crystal  space group  system  functional  remark  substitutional energy [eV]
ordered Hf0.5Ti0.5Si2  #13  Nb_Ti defect, on 1 of 4 sublattice sites  DFT (PBE)  -  -0.1
GaAs  #156  Ge_Ga defect, on 1 of 18 sublattice sites  DFT (PBEsol)  doubtful  1.0
rutile TiO2  P42/mnm  In substituting for Ti, under +1.2% of biaxial strain in the (001) plane, 1 in 8  PET-OMAD-S+D3(BJ) (machine-learned potential)  -  6.2
Mg3ZnO4  Pmm2  F substituting for O (site 4 of 4), 1 in 16  SevenNet-l3i5 (machine-learned potential)  -  0.1
CdCsF3  #166  Sr_Cs defect, +3% biaxial strain in the (111) plane (indexed on the ordered cell), 1 in 8  AM05  doubtful  -0.8
antifluorite Mg2Ge  #225  Zn_Mg defect, on 1 of 16 sublattice sites  PET-OMat-S+D3(BJ) (machine-learned potential)  -  0.7
GaIn2P3  #119  Ge_Ga defect, -1% biaxial strain in the (001) plane (indexed on the ordered cell), 1 in 5  PW91  doubtful: it includes the strain energy of another functional's geometry  1.6
TiMoSi  Ima2  Ga substituting for Si, 1 in 8  MACE-MPA-0 (machine-learned potential)  -  1.0
TiZrS3Se  #156  P_Se defect, on 1 of 4 sublattice sites  PET-OMat-S+D3(BJ) (machine-learned potential)  -  1.7
Ge2Si  #11  P_Si defect, on 1 of 8 sublattice sites  PET-OMat-S (machine-learned potential)  -  0.1
Ge2SbGaTe4Se  #156  Bi_Sb defect, on 1 of 4 sublattice sites  MACE-MPA-0 (machine-learned potential)  doubtful: it includes the strain energy of another functional's geometry  -0.2
Co2Zr  #227  Sc_Zr defect, on 1 of 8 sublattice sites  DFT (PBE)  doubtful: it includes the strain energy of another functional's geometry  -0.1
C3GeSi6  #8  Al_C defect (site 1 of 3), on 1 of 9 sublattice sites  DFT (PBE)  doubtful: it includes the strain energy of another functional's geometry  0.9
VNbTi2O8  #1  Zr_Ti defect (site 2 of 2), on 1 of 6 sublattice sites  revPBE  doubtful: it includes the strain energy of another functional's geometry  -1.1
GaLaBaO4  #19  Cd_Ga defect, on 1 of 4 sublattice sites  LAK  doubtful: it includes the strain energy of another functional's geometry  4.3
2H-MoS2  P63/mmc  As substituting for S, under +1.5% of biaxial strain in the (0001) plane, 1 in 16  DFT-LDA  doubtful: it includes the strain energy of another functional's geometry  2.0
Si4GeC3  #215  P_C defect, on 1 of 12 sublattice sites  SevenNet-l3i5 (machine-learned potential)  -  -0.2
Nb2Cd3P4  P-43m  Mg substituting for Cd, 1 in 12  DFT (PBEsol)  -  -0.8
Zn5Mg2O7  #160  Cu_Zn defect (site 5 of 5), on 1 of 15 sublattice sites  DFT (r2SCAN)  -  2.6
ThCr2Si2  I4/mmm  Hf substituting for Th, 1 in 5  DFT (r2SCAN)  doubtful: it includes the strain energy of another functional's geometry  1.6
AlSc5N6  #12  Se_N defect (next to 6 Sc), on 1 of 12 sublattice sites  DFT-LDA  doubtful: it includes the strain energy of another functional's geometry  3.9
KNaMg2F6  P4/mmm  Cs substituting for K, 1 in 4  PET-OMat-S (machine-learned potential)  -  0.7
NiRu  #166  Pd_Ni defect, on 1 of 16 sublattice sites  DFT (PBE)  -  0.2
stishovite (SiO2)  -  B_Si defect, on 1 of 8 sublattice sites  DFT (PBEsol)  -  5.1